First-principles data

germanium oxide [Pna21], (100) slab, 5.2 Å film by HSEsol => ionization potential 9.5 eV
WMoS3Te [Pm], ultrathin sheet, 2 layers by LDA => ionization potential 6.0 eV
InGa4As5 [Cm], (010) slab, 8.1 Å film by r²SCAN => ionization potential 5.2 eV
CsSrSbBr6 [P312], (11-20) surface, 11.4 Å film by r²SCAN (remark: doubtful: the cells may differ in a second way, such as a distortion that only some of them made, so their differences needn't come from the stated change) => ionization potential 6.6 eV
scheelite-type zirconium orthogermanate, (101) slab, 13.3 Å film by TASK => ionization potential 6.2 eV
KPb2C2O6F [P63/mmc], ultrathin sheet, 2 layers by HSE06+D3 => ionization potential 6.2 eV
InPS2Se2 [C2], (100) surface, 14.7 Å film by HSE06 => ionization potential 6.6 eV
cadmium(II) sulfide [P42/mnm], (001) slab, 10.4 Å film by LDA => ionization potential 6.0 eV; vs measured: CdS (P63mc): ionisation energy = 7.21 eV
Rb2KCoH6 [Fm-3m], (110) slab, 11.7 Å film by HSE06 => ionization potential 4.4 eV
Li3LaAs2 [P-3m1], (10-10) surface, 18.7 Å film by vdW-DF2 => ionization potential 4.3 eV
LaBiO4 [C2/c], (001) slab, 10.3 Å film by SCAN+rVV10 => ionization potential 6.0 eV
Ba2TiSe4 [I4/mmm], (100) slab, 12.3 Å film by HSE06 (remark: doubtful: the cell's symmetry or starting geometry may have kept it from a lower structure) => ionization potential 4.6 eV
RbCrVCl6 [P312], (11-20) surface, 9.3 Å film by HSE06 => ionization potential 6.0 eV
Na2PtTe2 [Cmc21], (010) slab, 11.4 Å film by HSE12s => ionization potential 4.9 eV
CoAsTe [P213], (001) slab, 11.8 Å film by HISS => ionization potential 5.5 eV
imiterite (Ag2HgS2), (100) slab, 11.6 Å film by PBEsol => ionization potential 5.5 eV
Sn3TeSe8 [R-3m], ultrathin sheet, 1 layer by r²SCAN => ionization potential 5.7 eV
Ga5PAs4 [I-4m2], (100) slab, 7.9 Å film by PBEsol => ionization potential 5.0 eV
LiInSi2O6 pyroxene, (001) slab, 7.6 Å film by vdW-DF-C09 => ionization potential 6.0 eV
RhAsTe [P213], (001) slab, 6.2 Å film by HSE06 => ionization potential 5.2 eV
K2HSBr [P21/m], (010) slab, 7.2 Å film by r2SCAN+D4 => ionization potential 5.0 eV
SrCaSn [F-43m], (110) slab, 10.9 Å film by r²SCAN => ionization potential 3.3 eV
BeCu2Br4 [I-42m], (100) surface, 11.2 Å film by SCAN+rVV10 => ionization potential 5.8 eV
Cs2SnCl2I2 [I4/mmm], (100) slab, 13.8 Å film by PBEsol => ionization potential 4.6 eV
Cd4SnS4Se [R3m], (11-20) slab, 3.9 Å film by LDA => ionization potential 5.9 eV
RbAg2Cl3 [Immm], (010) surface, 8.2 Å film by HSEsol => ionization potential 6.7 eV
TlHF2, (100) film, about 9 Å thick (on the ordered crystal's own axes), with Br for the outermost F by HSE06 => ionization potential 7.6 eV
Mg2Cd3S4Se [R3m], (11-20) slab, 4.1 Å film by MS-PBEl => ionization potential 6.0 eV
Ge2Si10H3, ultrathin sheet by HSE06 => ionization potential 4.8 eV
CdHg2S3 [I-4m2], (100) surface, 8.3 Å film by optB88-vdW => ionization potential 5.7 eV
YAsSe [Pnma], (010) slab, 3.9 Å film by r²SCAN => ionization potential 5.3 eV
Ca2GeS4 [Fddd], (001) surface, 11.3 Å film by r²SCAN => ionization potential 6.4 eV